aluminum self-interstitial diffusing along the symmetrical Σ3 (111)[1-10] tilt boundary in CsCl-structured IrAl by r2SCAN meta-GGA (remark: not checked against measurements; the defect's lowest form includes an antisite, and might come apart) -> ΔE_m ([1-10]) 1.01 eV, ΔE_m ([11-2]) 1.01 eV, excess migration barrier over bulk for the easiest direction 0.42 eV, migration barrier in the easiest direction minus the bulk's, plus the segregation energy -7.96 eV